Computed values

Task: estimate the r2SCAN+D3(BJ)-ATM result for the (100) surface plane of Cd₂ZnSeTe₂ [Cmc2₁, orthorhombic] (6.6 Å thick film).
Answer: valence band maximum below the vacuum level 5.75 eV

Task: estimate the GGA-PBEsol result for the (101̄0) surface plane of Rb₂PuCl₆ [P3̄m1, trigonal] (18.8 Å thick film).
Answer: valence band maximum below the vacuum level 5.16 eV

Q: What does GGA-PBEsol give for sulfur replacing antimony in a sheet of SbSeO (1/10 substitution) (remark: doubtful)?
A: The valence band maximum below the vacuum level is 4.82 eV.

Q: What does r²SCAN give for the (100) surface of CsHSe [P21/m] (9.5 Å film)?
A: The valence band maximum below the vacuum level is 4.28 eV.